{"formula": "Cs11TlBi4O12", "sg": "R3, No. 146", "case": "(10-11) facet", "xc": "DFT (r2SCAN)", "γ_surf [J/m2]": 0.28}
{"formula": "Sc7GeS5", "sg": "Cmcm, No. 63", "xc": "r2SCAN+rVV10", "formation energy from the elements [eV atom⁻¹]": -1.84}
{"formula": "GaAlO3", "sg": "R32, No. 155", "xc": "HSE06, of the electrons alone, at long wavelengths", "Δn": 0.020, "refractive index n": 1.850}
{"formula": "Lu3CuGeS7", "sg": "P63, No. 173", "case": "(11-22) facet", "xc": "DFT (r2SCAN)", "remark": "may be polar", "γ_surf [J/m2]": 0.72}